First-principles data

Crystal & System & Functional & Remark & Ir 4f7/2 binding energy (referenced to the Fermi level, calibrated to one measured line) [eV] & Ir 4f7/2 binding energy shift relative to the substrate peak [eV] \\
\hline
adsorbate-free Ir(111) & surface Ir atom (bonded to 9 Ir, and to C of the adsorbate; 0.1 Å above the adsorbate-free surface's top heavy atom) beside the adsorbed product of the step NMe2* → NMe* + CH3* (earlier: NMe2 is adsorbed alone), surface concentration Γ = 0.98 nm⁻² & PBEsol ΔSCF on r2SCAN+rVV10 geometries & its lab check passed, but had no case like this; the product may have lower forms & 60.45 & -0.36 \\